platinum silicide (space group Pnma, orthorhombic), freestanding (100) thin film (t = 0.84 nm), 12 atomic layers, both faces Si-terminated and cut 0.96 Å above the next Pt layer, 300 K, current along [001] by PBEsol on rescaled r²SCAN geometries (remark: not checked against measurements) → ballistic-limit G/W (chemical potential shift Δμ = +0.2 eV) 4.16 G₀/nm
titanium disilicide (space group Cmcm, orthorhombic), freestanding (110) thin film (t = 1.82 nm), 32 atomic layers, both faces Si-terminated and cut 0.40 Å above the next Si layer, 300 K, current along [1-10] by PBEsol on rescaled r²SCAN geometries (remark: not checked against measurements) → ballistic-limit G/W (chemical potential shift Δμ = -0.2 eV) 3.47 G₀/nm, ballistic-limit G/W (chemical potential shift Δμ = -0.1 eV) 3.58 G₀/nm, ballistic-limit G/W (chemical potential shift Δμ = +0.1 eV) 5.72 G₀/nm, ballistic-limit G/W (chemical potential shift Δμ = +0.2 eV) 6.09 G₀/nm
tantalum nitride (space group Fm-3m, cubic), freestanding (100) thin film (t = 0.44 nm), 2 atomic layers, 300 K, current along [011] by PBEsol + non-self-consistent spin-orbit coupling on rescaled r²SCAN geometries (remark: not checked against measurements) → ballistic-limit G/W (chemical potential shift Δμ = -0.2 eV) 9.08 G₀/nm, ballistic-limit G/W (chemical potential shift Δμ = -0.1 eV) 9.56 G₀/nm, ballistic-limit G/W (chemical potential shift Δμ = +0.1 eV) 10.4 G₀/nm, ballistic-limit G/W (chemical potential shift Δμ = +0.2 eV) 10.4 G₀/nm
rhenium (space group P6_3/mmc, hexagonal), freestanding (0001) thin film (t = 1.34 nm), 6 atomic layers, 300 K, current along [1-100] by DFT-r2SCAN (remark: not checked against measurements) → ballistic conductance per unit width 20.1 G₀/nm, ballistic conductance per unit area 1.16 ×10¹⁵ S/m², bulk-normalized ballistic conductance per area 1.05, electrical conductivity normalized to the bulk value for the same constant relaxation time 1.13
MoP (space group P-6m2), free-standing 0.65 nm thick (11-20) film, 4 atomic layers, with 5.6 Cl atoms/nm² adsorbed in an ordered layer on the top face, 300 K, current along [0001] by PBEsol + non-self-consistent spin-orbit coupling on rescaled r²SCAN geometries (remark: not checked against measurements; functionals differ widely on its moments; the adsorbed atoms are so close that they probably repel and overlap) → ballistic conductance per unit width 5.13 G₀/nm, ballistic conductance per unit area 0.618 ×10¹⁵ S/m², bulk-normalized ballistic conductance per area 0.816, electrical conductivity normalized to the bulk value for the same constant relaxation time 0.361, ballistic conductance relative to the clean film along the same crystal direction 0.941
ruthenium (space group P6_3/mmc, hexagonal), freestanding (0001) thin film (t = 2.99 nm), 14 atomic layers, with 7.9 F atoms/nm² adsorbed in an ordered layer on the top face, 300 K, current along [1-100] by PBEsol on rescaled r²SCAN geometries (remark: not checked against measurements) → ballistic conductance per unit width 53.5 G₀/nm, ballistic conductance per unit area 1.40 ×10¹⁵ S/m², bulk-normalized ballistic conductance per area 0.985, electrical conductivity normalized to the bulk value for the same constant relaxation time 0.819, ballistic conductance relative to the clean film along the same crystal direction 0.944
molybdenum disilicide (space group I4/mmm, tetragonal), freestanding (110) thin film (t = 2.27 nm), 10 atomic layers, 300 K, current along [1-1-1] by PBEsol on rescaled r²SCAN geometries (remark: not checked against measurements) → ballistic-limit G/W (chemical potential shift Δμ = -0.2 eV) 6.00 G₀/nm, ballistic-limit G/W (chemical potential shift Δμ = -0.1 eV) 6.01 G₀/nm, ballistic-limit G/W (chemical potential shift Δμ = +0.1 eV) 8.69 G₀/nm, ballistic-limit G/W (chemical potential shift Δμ = +0.2 eV) 7.97 G₀/nm
PtAl (space group P2_13, cubic), freestanding (100) thin film (t = 0.73 nm), 6 atomic layers, both faces Al/Pt-terminated and cut 0.92 Å above the next Al/Pt layer, with 4.2 Cl atoms/nm² adsorbed in an ordered layer on the top face, 300 K, current along the more conductive in-plane <100> axis by RPBE on rescaled r²SCAN geometries (remark: not checked against measurements) → ballistic-limit G/W (chemical potential shift Δμ = -0.2 eV) 3.83 G₀/nm, ballistic-limit G/W (chemical potential shift Δμ = -0.1 eV) 3.58 G₀/nm, ballistic-limit G/W (chemical potential shift Δμ = +0.1 eV) 4.09 G₀/nm, ballistic-limit G/W (chemical potential shift Δμ = +0.2 eV) 4.41 G₀/nm
tantalum carbide (space group Fm-3m, cubic), freestanding (100) thin film (t = 1.12 nm), 5 atomic layers, 300 K, current along [011] by PBEsol on rescaled r²SCAN geometries (remark: not checked against measurements) → ballistic-limit G/W (chemical potential shift Δμ = -0.2 eV) 14.0 G₀/nm, ballistic-limit G/W (chemical potential shift Δμ = -0.1 eV) 14.6 G₀/nm, ballistic-limit G/W (chemical potential shift Δμ = +0.1 eV) 15.1 G₀/nm, ballistic-limit G/W (chemical potential shift Δμ = +0.2 eV) 15.3 G₀/nm
copper dialuminide (space group I4/mcm, tetragonal), freestanding (110) thin film (t = 3.11 nm), 29 atomic layers, both faces Al-terminated and cut 1.35 Å above the next Al layer, with 4.9 F atoms/nm² adsorbed in an ordered layer on the top face, 300 K, current along [001] by RPBE on rescaled r²SCAN geometries (remark: not checked against measurements) → ballistic conductance per unit width 27.8 G₀/nm, ballistic conductance per unit area 0.680 ×10¹⁵ S/m², bulk-normalized ballistic conductance per area 0.602, electrical conductivity normalized to the bulk value for the same constant relaxation time 0.450, ballistic conductance relative to the clean film along the same crystal direction 0.768
trimolybdenum silicide (space group Pm-3n, cubic), freestanding (111) thin film (t = 0.74 nm), 11 atomic layers, both faces Si-terminated, 300 K, current along [1-21] by PBEsol on rescaled r²SCAN geometries (remark: not checked against measurements) → ballistic conductance per unit width 3.25 G₀/nm, ballistic conductance per unit area 0.342 ×10¹⁵ S/m², bulk-normalized ballistic conductance per area 0.437, electrical conductivity normalized to the bulk value for the same constant relaxation time 0.112
PtAl2 (space group Fm-3m), free-standing 0.79 nm thick (100) film, 5 atomic layers, both faces Al-terminated, 300 K, current along [001] by RPBE on rescaled r²SCAN geometries (remark: not checked against measurements) → ballistic-limit G/W (chemical potential shift Δμ = -0.2 eV) 7.95 G₀/nm, ballistic-limit G/W (chemical potential shift Δμ = -0.1 eV) 8.49 G₀/nm, ballistic-limit G/W (chemical potential shift Δμ = +0.1 eV) 8.83 G₀/nm, ballistic-limit G/W (chemical potential shift Δμ = +0.2 eV) 8.71 G₀/nm
OsAl (space group Pm-3m, cubic), freestanding (110) thin film (t = 2.33 nm), 11 atomic layers, 300 K, current along [1-10] by PBEsol + non-self-consistent spin-orbit coupling on rescaled r²SCAN geometries (remark: not checked against measurements) → ballistic-limit G/W (chemical potential shift Δμ = -0.2 eV) 26.3 G₀/nm, ballistic-limit G/W (chemical potential shift Δμ = -0.1 eV) 25.4 G₀/nm, ballistic-limit G/W (chemical potential shift Δμ = +0.1 eV) 24.1 G₀/nm, ballistic-limit G/W (chemical potential shift Δμ = +0.2 eV) 23.1 G₀/nm
tantalum disilicide (space group P6_222, hexagonal), freestanding (10-11) thin film (t = 0.78 nm), 20 atomic layers, both faces Si-terminated and cut 0.67 Å above the next Si layer, 300 K, current along [1-210] by PBEsol on rescaled r²SCAN geometries (remark: not checked against measurements) → ballistic-limit G/W (chemical potential shift Δμ = -0.2 eV) 2.73 G₀/nm, ballistic-limit G/W (chemical potential shift Δμ = -0.1 eV) 2.52 G₀/nm, ballistic-limit G/W (chemical potential shift Δμ = +0.1 eV) 1.58 G₀/nm, ballistic-limit G/W (chemical potential shift Δμ = +0.2 eV) 1.90 G₀/nm
Os2Al3 (space group I4/mmm, tetragonal), freestanding (101) thin film (t = 0.67 nm), 11 atomic layers, both faces Al-terminated and cut 0.59 Å above the next Al layer, 300 K, current along [010] by PBEsol on rescaled r²SCAN geometries (remark: not checked against measurements) → ballistic conductance per unit width 5.27 G₀/nm, ballistic conductance per unit area 0.612 ×10¹⁵ S/m², bulk-normalized ballistic conductance per area 1.10, electrical conductivity normalized to the bulk value for the same constant relaxation time 0.589
scandium trialuminide (space group Pm-3m, cubic), freestanding (110) thin film (t = 1.3 nm), 9 atomic layers, both faces Al-terminated, with 4.2 F atoms/nm² adsorbed in an ordered layer on the top face, 300 K, current along [1-10] by DFT-r2SCAN (remark: not checked against measurements) → ballistic conductance per unit width 7.61 G₀/nm, ballistic conductance per unit area 0.453 ×10¹⁵ S/m², bulk-normalized ballistic conductance per area 0.793, electrical conductivity normalized to the bulk value for the same constant relaxation time 0.467, ballistic conductance relative to the clean film along the same crystal direction 1.06
cobalt (space group P6_3/mmc, hexagonal), freestanding (10-10) thin film (t = 2.98 nm), 28 atomic layers, both faces Co-terminated and cut 0.71 Å above the next layer, 300 K, current along [1-210] by DFT-PBEsol (remark: not checked against measurements; a lower magnetic state may have been missed) → ballistic-limit G/W (chemical potential shift Δμ = -0.2 eV) 41.3 G₀/nm, ballistic-limit G/W (chemical potential shift Δμ = -0.1 eV) 42.1 G₀/nm, ballistic-limit G/W (chemical potential shift Δμ = +0.1 eV) 43.5 G₀/nm, ballistic-limit G/W (chemical potential shift Δμ = +0.2 eV) 45.0 G₀/nm
hafnium disilicide (space group Cmcm, orthorhombic), freestanding (010) thin film (t = 1.7 nm), 11 atomic layers, both faces Si-terminated and cut 2.10 Å above the next Hf layer, 300 K, current along [100] by PBEsol + non-self-consistent spin-orbit coupling on rescaled r²SCAN geometries (remark: not checked against measurements) → ballistic conductance per unit width 11.3 G₀/nm, ballistic conductance per unit area 0.517 ×10¹⁵ S/m², bulk-normalized ballistic conductance per area 1.40, electrical conductivity normalized to the bulk value for the same constant relaxation time 1.18
Al3Zr (space group I4/mmm), free-standing 2.8 nm thick (001) film, D023 structure, 19 atomic layers, both faces Al-terminated and cut 2.14 Å above the next Al/Zr layer, 300 K, current along [010] by RPBE on rescaled r²SCAN geometries (remark: not checked against measurements) → ballistic-limit G/W (chemical potential shift Δμ = -0.2 eV) 14.4 G₀/nm, ballistic-limit G/W (chemical potential shift Δμ = -0.1 eV) 15.7 G₀/nm, ballistic-limit G/W (chemical potential shift Δμ = +0.1 eV) 17.3 G₀/nm, ballistic-limit G/W (chemical potential shift Δμ = +0.2 eV) 18.3 G₀/nm
Pt2Si (space group I4/mmm), free-standing 0.41 nm thick (112) film, 2 atomic layers, 300 K, current along [11-1] by DFT-r2SCAN (remark: not checked against measurements) → ballistic conductance per unit width 5.69 G₀/nm, ballistic conductance per unit area 1.08 ×10¹⁵ S/m², bulk-normalized ballistic conductance per area 1.35, electrical conductivity normalized to the bulk value for the same constant relaxation time 0.966
Ru2Al3 (space group I4/mmm, tetragonal), freestanding (001) thin film (t = 2.14 nm), 15 atomic layers, both faces Al-terminated and cut 1.26 Å above the next Ru layer, 300 K, current along [010] by PBEsol on rescaled r²SCAN geometries (remark: not checked against measurements) → ballistic-limit G/W (chemical potential shift Δμ = -0.2 eV) 15.8 G₀/nm, ballistic-limit G/W (chemical potential shift Δμ = -0.1 eV) 14.4 G₀/nm, ballistic-limit G/W (chemical potential shift Δμ = +0.1 eV) 12.7 G₀/nm, ballistic-limit G/W (chemical potential shift Δμ = +0.2 eV) 12.0 G₀/nm
gold (space group Fm-3m, cubic), freestanding (111) thin film (t = 0.71 nm), 3 atomic layers, with 6.8 N atoms/nm² adsorbed in an ordered layer on the top face, 300 K, current along [10-1] by PBEsol on rescaled r²SCAN geometries (remark: not checked against measurements) → ballistic conductance per unit width 4.94 G₀/nm, ballistic conductance per unit area 0.541 ×10¹⁵ S/m², bulk-normalized ballistic conductance per area 0.590, electrical conductivity normalized to the bulk value for the same constant relaxation time 0.336, ballistic conductance relative to the clean film along the same crystal direction 0.543
Pd2Al3 (space group P-3m1), free-standing 1.48 nm thick (11-20) film, 7 atomic layers, 300 K, current along [0001] by RPBE on rescaled r²SCAN geometries (remark: not checked against measurements) → ballistic conductance per unit width 10.4 G₀/nm, ballistic conductance per unit area 0.541 ×10¹⁵ S/m², bulk-normalized ballistic conductance per area 1.19, electrical conductivity normalized to the bulk value for the same constant relaxation time 0.915
Cu3Al (space group Pmmn), free-standing 0.84 nm thick (100) film, with the a axis shorter than b, 4 atomic layers, 300 K, current along [001] by RPBE on rescaled r²SCAN geometries (remark: not checked against measurements) → ballistic-limit G/W (chemical potential shift Δμ = -0.2 eV) 9.53 G₀/nm, ballistic-limit G/W (chemical potential shift Δμ = -0.1 eV) 9.45 G₀/nm, ballistic-limit G/W (chemical potential shift Δμ = +0.1 eV) 10.2 G₀/nm, ballistic-limit G/W (chemical potential shift Δμ = +0.2 eV) 9.87 G₀/nm